Computed values

We ran vdW-DF3-opt2 on Na2SrGeS4 (R3c, no. 161) and found that its E_form is -1.3 eV per atom.